Calculated properties

Within ωB97M-V/SMD//B3LYP-D4, the reaction of the F⁻ anion with SiH2F–GeH3 (model compound for SiGe) that cleaves the Si–Ge linkage in water (3 extra explicit H2O, [etchant] = 1 M, associative pathway) (remark: this method missed its lab check) is found to have an electronic energy of the second transition state relative to the separated reactants (Si-Ge breaks) of -23.9 kJ/mol and an electronic energy of the second intermediate relative to the separated reactants (with the bond broken and a new group on the center) of -28.0 kJ/mol.

Within RPBE, indium(III) nitride (InN) in P63mc (wurtzite, (0001)[1-100] shear, all other stress components relaxed) is found to have a true shear stress (at 21% shear strain) of 8.09 GPa, a true shear stress (at 24.5% shear strain) of 8.88 GPa, a true shear stress (at 28% shear strain) of 9.50 GPa, a true shear stress (at 31.5% shear strain) of 9.93 GPa, a true shear stress (at 35% shear strain) of 10.1 GPa and a true shear stress (at 36.8% shear strain) of 10.1 GPa.